underdense amorphous InGaZnO₄ of density 4.75 g/cm³, O atom (neighbours Zn at 1.92 Å (which has 4 O), Zn at 1.94 Å (4 O), In at 2.04 Å (5 O)), defect-free, quenched sample 1, 1 eV broadening, energy scale calibrated to ZnO's measured peak by LAK with a full core hole on r²SCAN geometries (remark: not checked against measurements; a learned potential made the glass) => peak cross-section of the O K-edge absorption (1st of 3 peaks) 0.84 Mb, peak cross-section of the O K-edge absorption (2nd of 3 peaks) 0.81 Mb, peak cross-section of the O K-edge absorption (3rd of 3 peaks) 0.49 Mb